DFT results

## In<sub>7</sub>P<sub>6</sub>As (space group R3m, no. 160)
PET-MAD-S 1.6 (machine-learned potential) results
elastic modulus C<sub>44</sub>: 24.93 GPa
Hill-averaged Poisson ratio: 0.303
estimated Vickers hardness (empirical correlation): 4.334 GPa
polycrystalline longitudinal sound velocity: 4.584 km/s
speed of sound (shear waves, polycrystal): 2.435 km/s
Debye temperature from elastic wave velocities: 273.2 K

## InCsS<sub>2</sub> (space group I4/mcm, no. 140)
PET-OMAD-S (machine-learned potential) results
elastic modulus C<sub>44</sub>: 9.03 GPa
Hill-averaged Poisson ratio: 0.260
polycrystalline longitudinal sound velocity: 2.967 km/s
speed of sound (shear waves, polycrystal): 1.691 km/s
Debye temperature from elastic wave velocities: 181.8 K

## MoTiSiC3 (space group P3m1)
MACE-MPA-0 (machine-learned potential) results
remark: doubtful: the cell is unstable against strain in DFT
elastic modulus C<sub>44</sub>: 30.31 GPa
Hill-averaged Poisson ratio: 0.347
polycrystalline longitudinal sound velocity: 6.863 km/s
speed of sound (shear waves, polycrystal): 3.324 km/s
Debye temperature from elastic wave velocities: 486.3 K

## Hf4ZrCu (space group P4/mmm)
SevenNet-l3i5 (machine-learned potential) results
elastic modulus C<sub>44</sub>: 30.48 GPa
Hill-averaged Poisson ratio: 0.378
polycrystalline longitudinal sound velocity: 3.379 km/s
speed of sound (shear waves, polycrystal): 1.495 km/s
Debye temperature from elastic wave velocities: 182.6 K

## ScGeS (space group P4/nmm, no. 129)
PET-MAD-S 1.6 (machine-learned potential) results
elastic modulus C<sub>44</sub>: 50.22 GPa
Hill-averaged Poisson ratio: 0.241
polycrystalline longitudinal sound velocity: 6.282 km/s
speed of sound (shear waves, polycrystal): 3.671 km/s
Debye temperature from elastic wave velocities: 462.6 K

## SnV<sub>4</sub>Te<sub>8</sub> (space group F-43m, no. 216)
PBEsol results
elastic modulus C<sub>44</sub>: 30.36 GPa
highest spin magnetic moment among all atomic sites: 1.063 Bohr magnetons
Hill-averaged Poisson ratio: 0.279
polycrystalline longitudinal sound velocity: 3.690 km/s
speed of sound (shear waves, polycrystal): 2.042 km/s
Debye temperature from elastic wave velocities: 230.6 K

## Zn<sub>3</sub>RuCa<sub>2</sub> (space group R-3m, no. 166)
PET-MAD-S 1.6 (machine-learned potential) results
elastic modulus C<sub>44</sub>: 42.42 GPa
Hill-averaged Poisson ratio: 0.332
polycrystalline longitudinal sound velocity: 4.421 km/s
speed of sound (shear waves, polycrystal): 2.219 km/s
Debye temperature from elastic wave velocities: 280.5 K

## CsLuSTe (space group R3m)
PET-OMat-S (machine-learned potential) results
elastic modulus C<sub>44</sub>: 20.31 GPa
Hill-averaged Poisson ratio: 0.247
polycrystalline longitudinal sound velocity: 3.251 km/s
speed of sound (shear waves, polycrystal): 1.885 km/s
Debye temperature from elastic wave velocities: 194.0 K

## Pt<sub>2</sub>RhTa (space group P4/mmm, no. 123)
PET-OMAD-S (machine-learned potential) results
elastic modulus C<sub>44</sub>: 144.3 GPa
Hill-averaged Poisson ratio: 0.299
polycrystalline longitudinal sound velocity: 4.781 km/s
speed of sound (shear waves, polycrystal): 2.558 km/s
Debye temperature from elastic wave velocities: 345.4 K

## BaZnSiGe2 (space group I4mm)
PET-OMat-S (machine-learned potential) results
elastic modulus C<sub>44</sub>: 32.11 GPa
Hill-averaged Poisson ratio: 0.300
polycrystalline longitudinal sound velocity: 3.959 km/s
speed of sound (shear waves, polycrystal): 2.115 km/s
Debye temperature from elastic wave velocities: 249.5 K

## Al<sub>4</sub>In<sub>2</sub>Ag<sub>3</sub>Li<sub>3</sub>Se<sub>12</sub> (space group I-4, no. 82)
MACE-MPA-0 (machine-learned potential) results
elastic modulus C<sub>44</sub>: 22.56 GPa
frequency of the highest optical mode at Γ in the computed cell: 354.2 cm-1
alloy formation enthalpy from the I-4 parent compounds Ag<sub>3</sub>InAl<sub>2</sub>Se<sub>6</sub> and Li<sub>3</sub>InAl<sub>2</sub>Se<sub>6</sub>: 2.592 meV atom⁻¹
Hill-averaged Poisson ratio: 0.318
polycrystalline longitudinal sound velocity: 3.700 km/s
speed of sound (shear waves, polycrystal): 1.911 km/s

## TiTa2Ir (space group P42/mmc)
PET-OMat-S (machine-learned potential) results
elastic modulus C<sub>44</sub>: 61.86 GPa
Hill-averaged Poisson ratio: 0.326
polycrystalline longitudinal sound velocity: 4.683 km/s
speed of sound (shear waves, polycrystal): 2.380 km/s
Debye temperature from elastic wave velocities: 309.9 K

## GeAlSbSe (space group P3m1, no. 156)
SevenNet-0+D3(BJ) (machine-learned potential) results
elastic modulus C<sub>44</sub>: 10.50 GPa
Hill-averaged Poisson ratio: 0.362

## Ge<sub>9</sub>Sn<sub>5</sub> (space group R3m, no. 160)
PET-OMAD-S (machine-learned potential) results
elastic modulus C<sub>44</sub>: 22.00 GPa
Hill-averaged Poisson ratio: 0.291
estimated Vickers hardness (empirical correlation): 3.822 GPa
polycrystalline longitudinal sound velocity: 3.949 km/s
speed of sound (shear waves, polycrystal): 2.145 km/s
Debye temperature from elastic wave velocities: 237.8 K

## Sn<sub>2</sub>CaTe<sub>3</sub> (space group P-3m1, no. 164)
MACE-MPA-0 (machine-learned potential) results
elastic modulus C<sub>44</sub>: 31.66 GPa
Hill-averaged Poisson ratio: 0.263
polycrystalline longitudinal sound velocity: 3.454 km/s
speed of sound (shear waves, polycrystal): 1.960 km/s
Debye temperature from elastic wave velocities: 201.7 K

## IrNaRb<sub>2</sub>Cl<sub>6</sub> (space group I4/m, no. 87)
PET-MAD-S 1.6 (machine-learned potential) results
elastic modulus C<sub>44</sub>: 12.85 GPa
Hill-averaged Poisson ratio: 0.253
polycrystalline longitudinal sound velocity: 3.570 km/s
speed of sound (shear waves, polycrystal): 2.052 km/s
Debye temperature from elastic wave velocities: 229.0 K

## CuNa<sub>2</sub>RbO<sub>2</sub> (space group I4/mmm, no. 139)
GAM results
remark: doubtful: it relaxed to a cell whose proportions differ from the given one's by over 8%
elastic modulus C<sub>44</sub>: 0.26 GPa

## Zr<sub>2</sub>NaAsTe<sub>2</sub> (space group R-3m, no. 166)
MACE-MPA-0 (machine-learned potential) results
elastic modulus C<sub>44</sub>: 25.48 GPa
Hill-averaged Poisson ratio: 0.272
polycrystalline longitudinal sound velocity: 3.689 km/s
speed of sound (shear waves, polycrystal): 2.063 km/s
Debye temperature from elastic wave velocities: 232.4 K

## lithium thioindate (space group I4<sub>1</sub>/amd, no. 141)
SevenNet-l3i5 (machine-learned potential) results
elastic modulus C<sub>44</sub>: 30.26 GPa
Hill-averaged Poisson ratio: 0.243
polycrystalline longitudinal sound velocity: 4.676 km/s
speed of sound (shear waves, polycrystal): 2.726 km/s
Debye temperature from elastic wave velocities: 335.2 K

## Ga3AlAs2Sb2 (space group P3m1)
optPBE-vdW results
elastic modulus C<sub>44</sub>: 25.58 GPa
Hill-averaged Poisson ratio: 0.247
estimated Vickers hardness (empirical correlation): 4.669 GPa
polycrystalline longitudinal sound velocity: 4.368 km/s
speed of sound (shear waves, polycrystal): 2.531 km/s
Debye temperature from elastic wave velocities: 278.5 K

## PtTaSr (space group P4/nmm, no. 129)
SevenNet-l3i5 (machine-learned potential) results
remark: doubtful: it relaxed to a cell whose proportions differ from the given one's by over 8%
elastic modulus C<sub>44</sub>: 20.46 GPa
Hill-averaged Poisson ratio: 0.387
polycrystalline longitudinal sound velocity: 3.085 km/s
speed of sound (shear waves, polycrystal): 1.326 km/s
Debye temperature from elastic wave velocities: 154.4 K

## ZnYSi (space group I4<sub>1</sub>md, no. 109)
SevenNet-l3i5 (machine-learned potential) results
elastic modulus C<sub>44</sub>: 38.67 GPa
Hill-averaged Poisson ratio: 0.300
polycrystalline longitudinal sound velocity: 5.198 km/s
speed of sound (shear waves, polycrystal): 2.776 km/s
Debye temperature from elastic wave velocities: 340.7 K

## AgIr<sub>3</sub>Sr<sub>2</sub> (space group R-3m, no. 166)
PET-OMat-S (machine-learned potential) results
elastic modulus C<sub>44</sub>: 40.43 GPa
Hill-averaged Poisson ratio: 0.316
polycrystalline longitudinal sound velocity: 3.869 km/s
speed of sound (shear waves, polycrystal): 2.008 km/s
Debye temperature from elastic wave velocities: 246.2 K

## Er2SbO2 (space group I4/mmm)
SevenNet-l3i5 (machine-learned potential) results
elastic modulus C<sub>44</sub>: 13.89 GPa
Hill-averaged Poisson ratio: 0.344
polycrystalline longitudinal sound velocity: 3.592 km/s
speed of sound (shear waves, polycrystal): 1.753 km/s
Debye temperature from elastic wave velocities: 218.3 K

## CaLi<sub>2</sub>OTe (space group P4/mmm, no. 123)
SevenNet-l3i5 (machine-learned potential) results
elastic modulus C<sub>44</sub>: 31.29 GPa
Hill-averaged Poisson ratio: 0.253
polycrystalline longitudinal sound velocity: 5.012 km/s
speed of sound (shear waves, polycrystal): 2.881 km/s
Debye temperature from elastic wave velocities: 364.3 K

## Sr<sub>3</sub>K<sub>3</sub>P<sub>2</sub>Sb (space group P-62m, no. 189)
PET-OMAD-S (machine-learned potential) results
elastic modulus C<sub>44</sub>: 15.17 GPa
Hill-averaged Poisson ratio: 0.399

## Tl<sub>2</sub>ZnSe<sub>4</sub> (space group I-4, no. 82)
PET-OMAD-S (machine-learned potential) results
elastic modulus C<sub>44</sub>: 22.26 GPa
Hill-averaged Poisson ratio: 0.261
polycrystalline longitudinal sound velocity: 2.758 km/s
speed of sound (shear waves, polycrystal): 1.567 km/s
Debye temperature from elastic wave velocities: 172.6 K

## AuPd<sub>2</sub>Sc<sub>3</sub> (space group P4/mmm, no. 123)
MACE-MPA-0 (machine-learned potential) results
elastic modulus C<sub>44</sub>: 40.12 GPa
Hill-averaged Poisson ratio: 0.337
polycrystalline longitudinal sound velocity: 4.114 km/s
speed of sound (shear waves, polycrystal): 2.038 km/s
Debye temperature from elastic wave velocities: 256.5 K

## Al<sub>2</sub>Pt<sub>2</sub>LaCd (space group P-3m1, no. 164)
SevenNet-l3i5 (machine-learned potential) results
elastic modulus C<sub>44</sub>: 20.41 GPa
Hill-averaged Poisson ratio: 0.390
polycrystalline longitudinal sound velocity: 3.717 km/s
speed of sound (shear waves, polycrystal): 1.582 km/s
Debye temperature from elastic wave velocities: 195.7 K

## Ga<sub>2</sub>AsBi (space group I-42d, no. 122)
PBEsol results
elastic modulus C<sub>44</sub>: 38.38 GPa
Hill-averaged Poisson ratio: 0.264
polycrystalline longitudinal sound velocity: 3.763 km/s
speed of sound (shear waves, polycrystal): 2.132 km/s
Debye temperature from elastic wave velocities: 235.9 K

## Hg<sub>5</sub>S<sub>2</sub>Se<sub>2</sub>Te (space group R3m, no. 160)
PET-MAD-S 1.6 (machine-learned potential) results
elastic modulus C<sub>44</sub>: 11.29 GPa
Hill-averaged Poisson ratio: 0.369
polycrystalline longitudinal sound velocity: 2.897 km/s
speed of sound (shear waves, polycrystal): 1.320 km/s
Debye temperature from elastic wave velocities: 143.6 K

## Zn<sub>2</sub>MgSe<sub>3</sub> (space group P-3m1, no. 164)
MACE-MPA-0 (machine-learned potential) results
elastic modulus C<sub>44</sub>: 33.43 GPa
Hill-averaged Poisson ratio: 0.278
polycrystalline longitudinal sound velocity: 4.581 km/s
speed of sound (shear waves, polycrystal): 2.539 km/s
Debye temperature from elastic wave velocities: 311.4 K